Calculated properties

Formula, Symmetry, System, Theory, Surface energy per unit area [J/m2]
RaCa2Y6O12, P-6, (11-21) surface, r2SCAN meta-GGA, 1.24